Simulation summary

In4NPAs2 (Pmm2) by GFN1-xTB (tight binding) => elastic Debye temperature 162.1 K
Ag$_{2}$Al$_{2}$SO$_{3}$ (C2, no. 5) by MACE-MPA-0 (machine-learned potential) => elastic Debye temperature 308.9 K
Nb$_{6}$Ta$_{5}$Ti (Immm, no. 71) by MACE-MPA-0 (machine-learned potential) => elastic Debye temperature 160.6 K
BaRa$_{3}$Te$_{4}$ (Pm$\bar{3}$m, no. 221) by HSE06 => elastic Debye temperature 153.1 K
MgHgS2 (Cm) by r2SCAN => elastic Debye temperature 237.1 K
SrSiAs$_{2}$O$_{8}$ (C2/m, no. 12) by PBEsol => elastic Debye temperature 500.4 K
BaSr$_{2}$Zn$_{3}$O$_{6}$ (C2, no. 5) by r2SCAN => elastic Debye temperature 333.2 K
K4TlInCl6 (C2/m) by r2SCAN => elastic Debye temperature 178.6 K
Ta$_{2}$Mo$_{4}$B$_{3}$C (Amm2, no. 38) by PET-MAD-S 1.6 (machine-learned potential) => elastic Debye temperature 520.1 K
Ag$_{2}$AlTe$_{3}$ (Cc, no. 9) by PBEsol => elastic Debye temperature 135.7 K
K$_{2}$MgZrSe$_{4}$ (P2/m, no. 10) by PET-MAD-S 1.6 (machine-learned potential) => elastic Debye temperature 280.7 K
Na$_{3}$LiH$_{4}$Se$_{4}$ (P2, no. 3) by PBEsol => elastic Debye temperature 139.0 K
RuP (C2/m, no. 12) by r2SCAN => elastic Debye temperature 352.6 K
Pt$_{3}$S$_{2}$Se$_{2}$Te$_{2}$ (Cm, no. 8) by PBEsol => elastic Debye temperature 238.1 K
Rb$_{2}$CdF$_{4}$ (I4/mmm, no. 139) by PBEsol => elastic Debye temperature 240.6 K
Ti$_{3}$V$_{2}$N$_{4}$ (C2/m, no. 12) by PBEsol => elastic Debye temperature 827.1 K
PtCu2Al (I-4m2) by PBEsol => elastic Debye temperature 324.6 K
Fe$_{3}$Co$_{5}$Pt (Imm2, no. 44) by EAM (force field) => elastic Debye temperature 294.3 K
Ca$_{8}$PtIn$_{2}$ (C2/m, no. 12) by PBEsol => elastic Debye temperature 215.5 K
ZrNbSb (Pnma, no. 62) by PBEsol => elastic Debye temperature 348.5 K
Zr3CAs (Cmcm) by PBEsol => elastic Debye temperature 480.0 K
HfSn7B4N4 (Cm) by PET-OMat-S (machine-learned potential) => elastic Debye temperature 231.4 K
Ir3Ni7 (C2/m) by PBEsol => elastic Debye temperature 431.5 K
K$_{2}$MnReF$_{12}$ (R$\bar{3}$m, no. 166) by SevenNet-0 (machine-learned potential) => elastic Debye temperature 154.6 K
Be$_{2}$GeSiAs$_{4}$ (I$\bar{4}$, no. 82) by PBEsol => elastic Debye temperature 429.8 K
MnP-type ZrTe (Pnma, no. 62) by PBEsol => elastic Debye temperature 295.2 K
Sc$_{5}$Bi (Cmmm, no. 65) by PBEsol => elastic Debye temperature 278.5 K
InAl2C (C2/m) by PBEsol => elastic Debye temperature 424.9 K
La2AlSi (Pmc21) by PBEsol => elastic Debye temperature 269.4 K
BaLa$_{2}$Co (R3m, no. 160) by r2SCAN => elastic Debye temperature 97.84 K
HfZrTi$_{2}$As$_{2}$ (Cmcm, no. 63) by r2SCAN => elastic Debye temperature 393.0 K
Sc$_{2}$AgAuAl$_{2}$ (P3, no. 143) by PET-OMAD-S (machine-learned potential) => elastic Debye temperature 304.9 K